DFT results

Within HSE06, Fe incorporated on the Ta sublattice in anosovite-type tantalum(V) nitride (4c site, 6-fold coordinated by nitrogen, average site–N distance 2.08 Å) (remark: this charge state isn't settled) is found to have a minimum Fe–N interatomic distance in charge state -3 of 2.05 Å and a Fe off-site displacement, q = -3 of 0.07 Å.